Calculated properties

- Si•(O₂Si) dangling bond near the Si(001)/SiO2 boundary in interface model 2, 0.9 Å into the amorphous SiO2 from interface 1, total charge 0, reaction: Si-H + H2O → Si-OH + H2: RPBE (remark: one path at one site in one model; not checked against measurements) energy of the reaction's starting structure, taking the isolated uncharged passivated site plus H2O in vacuum as zero 0.14 eV, transition-state energy ETS referenced to the isolated neutral passivated dangling bond and H2O(g) 1.70 eV
- wurtzite AlN with Mg on 12.5% of the cation sites and Mo on 4.17% of the cation sites, stress-free, one quasi-random Al40Mg6Mo2N48 cell, single domain: r2SCAN+rVV10 clamped-ion e33 -0.42 C/m², internal-strain part of the piezoelectric stress constant e33 2.29 C/m², frozen-ion elastic constant C33 431 GPa
- CaSi (Cmcm), Si interstitial: r2SCAN + transition-state theory with r2SCAN vibrations (remark: this method missed its lab check on diffusion in compounds; a lower path may exist; uses lower magnetic states in which it wasn't relaxed) log10 Dd ∥ a (defect diffusivity in cm²/s, T = 300 °C) -8.4
- amorphous In-Zn-O with In:Zn = 1:1, Zn atom (bonded to 4 O at 1.92 to 2.05 Å) (the lower in coupling of 2 such), non-defective cell, melt-quench realization 2: r2SCAN with semicore states (remark: such values missed their lab check; a learned potential made the glass) C_Q(⁶⁷Zn) -22.7 MHz
- Ir (Fm-3m), in biaxial tension in (110), equal strains in the plane, free along its normal: RPBE average in-plane true stress at 0.8% biaxial strain 5.50 GPa, average in-plane true stress at 2% biaxial strain 13.0 GPa, average in-plane true stress at 4% biaxial strain 23.5 GPa, average in-plane true stress at 6% biaxial strain 31.6 GPa
- interstitial H in a heterostructure of amorphous Al2O3 between TiN(001) electrodes carrying 5.2 extra O per square nanometre, 2.5 Å from the outermost electrode layer at interface 1, areal density 8.6×10¹³ cm⁻²: LAK (remark: one site in one model) number of electrons transferred from the defect to the electrode (Bader) 0.35, Bader partial charge of H 0.62 e
- Si on S's site in free-standing monolayer 2H-WS2: HSE (remark: a lower bound, as the guest's own compounds aren't counted; not checked against measurements) neutral defect formation energy (W-rich, Si from diamond-structure Si) 2.77 eV, neutral defect formation energy (S-rich, Si from diamond-structure Si) 4.14 eV
- interstitial F in amorphous In-Ga-Zn oxide (In:Ga:Zn = 10:1:1), Fermi level at the conduction band minimum, against ½F2: DD-PBE0 (remark: a learned potential made the glass; not checked against measurements) σ of the defect formation energy E^f over all sampled sites for q = -1 0.33 eV
- fluorosilicate glass (SiOF) with 7% F (modelled as Si36F8O68), one HF molecule, at one cell's lowest site, centred 2.61 Å from the nearest atom of the undisturbed glass, closest contact H to O 1.71 Å, at rest: r2SCAN+rVV10 (remark: the glass is a bond-switching model) q_Bader(molecule) -0.03 e, intramolecular bond length 0.949 Å, max. atomic displ. (host atoms) 0.09 Å, host strain energy 0.06 eV
- gaseous [Mo(NMe2)5]2: PBE0-D3(BJ) (remark: a ground state's spin is unsure) total dipole moment 0.02 D, highest occupied molecular orbital (HOMO) energy -4.43 eV, calculated H-L gap 2.81 eV, E_ZPE 2159.8 kJ/mol, standard-state entropy at 298 K 1134 J/(mol K), strongest IR band position (harmonic) 2973 cm^-1
- NaPb3 (Pm-3m): r²SCAN a 4.895 Å; vs lab value: a = 4.87 Å (L1_2)
- S at the fcc Cu Σ5 (310)[001] symmetric tilt GB, 1 solute atom per 0.81 nm²: r²SCAN (remark: this method missed its lab check) impurity segregation energy from substitutional solution in bulk copper, energetically most favourable site (negative if bound) -1.03 eV
- gas-phase dissociation Ru(CO)3(CNMe)⁻ → Ru(CO)3⁻ + CNMe, CNMe: methyl isocyanide: ωB97M-V//ωB97X-D3(BJ) (remark: not checked against measurements) dissociation energy at 0 K 1.39 eV
- clean Si(001)-2×1, reaction SiHCl3(g) → SiCl3* + H* (dissociative adsorption) at neighbouring atoms of two dimers in one row (bare Si and bare Si), 2.36 nm² cell: HSE06-D3(BJ)//r2SCAN+rVV10 (remark: r2SCAN+rVV10 missed its lab check on barriers; the path was followed in a higher electronic state) activation barrier relative to the adsorbed state 0.22 eV, transition state energy with respect to the isolated reactants -0.33 eV, reverse reaction barrier 2.18 eV, overall barrier height, largest energy difference between any state and a later, higher one 0.22 eV
- gaseous LaCl2Br, name: bromodichlorolanthanum: binary-encounter-Bethe (BEB) theory on Hartree-Fock orbitals with an ωB97M-V threshold (remark: not checked against measurements; Hartree-Fock's electronic state may differ from DFT's) electron-impact total ionization cross section (TICS) at 100 eV 14.3 Å², electron-impact total ionization cross section (TICS) at 200 eV 10.9 Å², electron-impact total ionization cross section (TICS) at 500 eV 6.17 Å², electron-impact total ionization cross section (TICS) at 1000 eV 3.69 Å²
- amorphous SiO2 film surface with an areal OH density of 4.1/nm², reaction O-H* + AlMe3 → O-AlMe2* + CH4 (AlMe3 = trimethylaluminium) at a full inhibitor layer of (dimethylamino)trimethylsilane (bound by SiMe3(NMe2) + H* → SiC3H9* + C2H7N; 2.8 per nm²), less one molecule per cell,, 1.45 nm² periodic slab, gas held at 10 Pa: transition-state theory on r2SCAN+rVV10 (remark: not checked against measurements; one patch of a glass that a learned potential made; the slab has a lower form; with estimated vibrations) log10 k in s⁻¹ for the product desorption step at 250 °C 12.1, lg of the reactive collision probability at the surface at 250 °C -3.3